DFT results

Compound; Method; Remark; Activation barrier from the separately adsorbed reactants [eV]
elementary step cyclo[CCHCHCHCHCH]* + O* -> cyclo[CCCHCHCHCH]* + OH* on the Ru(0001) surface; r²SCAN+rVV10//rev-vdW-DF2; the same calculation in rev-vdW-DF2 missed its lab check; 1.90
the reaction Ir(MeCp)* + O* → Ir(cyclo[C(CH2)CHCHCHCH])* + OH* on Ir(211); RPBE//rev-vdW-DF2; -; 1.15
the reaction CH3C(O)2CHC(C)O* + O* → CH3C(O)2CC(C)O* + OH* on Mo(110); r²SCAN+rVV10//rev-vdW-DF2; the same calculation in rev-vdW-DF2 missed its lab check; 2.09
reaction CH2CHC(O)CHCHC* + O* → CH2CHC(O)CHCC* + OH* on the Rh(211) surface; r²SCAN+rVV10//rev-vdW-DF2; "the same calculation in rev-vdW-DF2 missed its lab check; the slab's lower magnetic state isn't used"; 1.27
reaction step from WOF4* and BH2* to WOF3* and BH2F* on the W(110) facet; RPBE//rev-vdW-DF2; -; 0.88
Al(C2H5)3* + TaF5* → Al(C2H5)3F* + TaF4* on Al3Ta(110) (Al termination); rev-vdW-DF2; "this method missed its lab check; only an estimate, as no saddle converged; further bonds break past the saddle"; 0.14
reaction Ti(CH3)I3* + H* → TiI3* + CH4* on Al-terminated Al3Ti(110); RPBE//rev-vdW-DF2; a lower path, on which other bonds change too, may exist; 1.08
TiCl4* + AlCl2* ⟶ AlCl3* + TiCl3* step at the Al-terminated γ-TiAl (110) slab; RPBE//rev-vdW-DF2; -; 0.46